GeSi5N8 (R-3m) was studied in r²SCAN (remark: doubtful), where its reciprocal of the direction-averaged inverse hole effective mass equals 1.022 mₑ.
CuInO (P2/c) (+1.5% uniaxial strain along [100]) was studied in GGA-PBEsol, where its maximum first-shell bond length around copper equals 1.807 Å.
HgCdSSe (P3m1) (-1.6% uniaxial strain along [0001]) was studied in PBEsol+D3, where its volume per atom equals 25.4 Å³/atom.
Within GGA-PBEsol, rock-salt CdS (remark: doubtful: it includes the strain energy of another functional's geometry) is found to have a ΔE relative to the WZ phase of 81.44 meV atom⁻¹.
Within r²SCAN, Ca2H3PO6 (P-62m) (+2.4% uniaxial strain along [0001]) (remark: doubtful) is found to have a reciprocal of the direction-averaged inverse hole effective mass of 1.863 mₑ.
Within HSE06@PBE, Mg4TeO7 (F-43m) (-1.2% biaxial strain in the (001) plane) is found to have a computed min. direct gap of 2.453 eV.
Within MS2, TeO2 (P4_2/mnm) is found to have a computed band gap of 0.00 eV. Measurements on TeO2 (P41212) find an optical gap of 3.5 eV.
RbBSe3 (P2_1/c) (-0.8% biaxial strain in the (100) plane) was studied in GGA-PBEsol, where its computed band gap equals 1.44 eV.
Within rev-vdW-DF2, cubic perovskite TiSrO3 (remark: doubtful) is found to have a reciprocal of the direction-averaged inverse hole effective mass of 1.133 mₑ.
Within PET-OMAD-S (machine-learned potential), NbTi3Si3Ge (Pm) (-1% uniaxial strain along [100]) is found to have a volume per atom of 14.8 Å³/atom.
Within PW91, CoIr2Ru3 (P-3m1) (+1.5% uniaxial strain along [0001]) is found to have a net spin moment of 0.24 μB per atom.
NbTaLi2O6 (C2/m) was studied in vdW-DF (remark: doubtful), where its m_e* equals 3.62 mₑ.